Simulation summary

compound & symmetry & case & method & remark & result \\
\hline
trigonal Ti2Ru2NiAl & P3m1 & neutral Al-on-Ti antisite (next to 3 Al, 3 Ni, 5 Ru and 3 Ti), 36-atom supercell, referenced to the pure elements & SCAN+rVV10 & doubtful: it includes the strain energy of another functional's geometry & formation energy E_f -0.48 eV \\
FrAt & Pm-3m & Br substituting for At, 1 in 16 & PET-MAD-S 1.6 (machine-learned potential) & - & substitutional energy -0.73 eV \\